Calculated properties

formula, symmetry, functional, cell volume per atom [Å3/atom]
tetragonal V-Fe-Pt compound V2FePt, "P4/mmm, #123", r2SCAN, 13
rhombohedral copper chromium titanium selenide Cu2Cr3TiSe8, "R-3m, #166", r2SCAN, 20
rhombohedral rubidium lithium scandium chloride RbLi2ScCl6, "R-3, #148", r2SCAN+rVV10, 27
monoclinic Y6AsTe5, "C2/m, #12", r2SCAN+rVV10, 28
Hf4Ti2C3P3, C2/c, r2SCAN, 14
monoclinic cesium potassium yttrium bromide Cs2KYBr6, "P2_1/c, #14", r2SCAN+rVV10, 39
Y6PtTe2, P-62m, r2SCAN+rVV10, 27
cubic Sc-Co-Pd compound Sc12Co6Pd, "Im-3, #204", r2SCAN, 19